Calculations on intermetallic MoPt2Au [P4/mmm] with r2SCAN yield an ε″ (interband, 3 eV) of 17 and an ε″ (interband, 5 eV) of 8.1. Calculations on intermetallic La2ScHfPt2 [Ibam] with r2SCAN yield an ε″ (interband, 3 eV) of 8.8 and an ε″ (interband, 5 eV) of 11. With r2SCAN, we obtain for palladium thallium hydride (Pd3TlH) [Pm-3m] an ε″ (interband, 3 eV) of 11 and an ε″ (interband, 5 eV) of 5.6. Calculations on intermetallic Mg8In5Sn [I-4] with r2SCAN yield an ε″ (interband, 0.5 eV) of 179, an ε″ (interband, 0.75 eV) of 126, an ε″ (interband, 1 eV) of 86, an ε″ (interband, 1.25 eV) of 55, an ε″ (interband, 1.5 eV) of 39 and an ε″ (interband, 2 eV) of 20. With r2SCAN, we obtain for intermetallic La3ZrPd12 [P4/mmm] an ε″ (interband, 3 eV) of 19 and an ε″ (interband, 5 eV) of 12. With r2SCAN, we obtain for intermetallic Ni2CuGa2 [P4/mbm] an ε″ (interband, 3 eV) of 12 and an ε″ (interband, 5 eV) of 11. Calculations on strontium magnesium platinum germanide (Sr2MgPt4Ge3) [P-4m2] with r2SCAN yield an ε″ (interband, 0.5 eV) of 77, an ε″ (interband, 0.75 eV) of 45, an ε″ (interband, 1 eV) of 27, an ε″ (interband, 1.25 eV) of 18, an ε″ (interband, 1.5 eV) of 16 and an ε″ (interband, 2 eV) of 10. With r2SCAN, we obtain for LaIrPdGa2 [P4/nmm] an ε″ (interband, 0.5 eV) of 67, an ε″ (interband, 0.75 eV) of 43, an ε″ (interband, 1 eV) of 40, an ε″ (interband, 1.25 eV) of 21, an ε″ (interband, 1.5 eV) of 20 and an ε″ (interband, 2 eV) of 14. Calculations on IrPdZn4 [C2/m] with r2SCAN yield an ε″ (interband, 0.5 eV) of 49, an ε″ (interband, 0.75 eV) of 40, an ε″ (interband, 1 eV) of 28, an ε″ (interband, 1.25 eV) of 26, an ε″ (interband, 1.5 eV) of 17 and an ε″ (interband, 2 eV) of 12. Calculations on Sr2GaSbP [P21/m] with r2SCAN+rVV10 yield an ε″ (interband, 0.5 eV) of 2.1, an ε″ (interband, 0.75 eV) of 2.2, an ε″ (interband, 1 eV) of 4.0, an ε″ (interband, 1.25 eV) of 5.8, an ε″ (interband, 1.5 eV) of 5.0 and an ε″ (interband, 2 eV) of 6.9. Calculations on intermetallic AgAu14Al [P4/mmm] with r2SCAN yield an ε″ (interband, 0.5 eV) of 87, an ε″ (interband, 0.75 eV) of 33, an ε″ (interband, 1 eV) of 14, an ε″ (interband, 1.25 eV) of 8.8, an ε″ (interband, 1.5 eV) of 5.7 and an ε″ (interband, 2 eV) of 2.9. Calculations on Zr3AsN [Cmcm] with r2SCAN yield an ε″ (interband, 3 eV) of 10 and an ε″ (interband, 5 eV) of 8.9.